We ran transition-state theory on HSE06-D3(BJ)//r2SCAN+rVV10 on the reaction O-H* + MoO2Cl2 → O-MoO2Cl* + HCl at a full inhibitor layer of (diethylamino)trimethylsilane (bound by SiMe3(NEt2) + H* → SiC3H9* + C4H11N; 2.8 per nm²), less one molecule per cell, on amorphous SiO2 with 4.1 OH/nm² (1.45 nm² supercell, gas pressure 10 Pa) (remark: not checked against measurements; one patch of a glass that a learned potential made; the slab has a lower form; with estimated vibrations) and found that its log10 of the site-normalized net reaction rate in s⁻¹ at 250 °C, with competing channels neglected is -1.9, its log10 of the site-normalized net reaction rate in s⁻¹ at 400 °C, with competing channels neglected is -1.5 and its log10 of the site-normalized net reaction rate in s⁻¹ at 550 °C, with competing channels neglected is -1.3.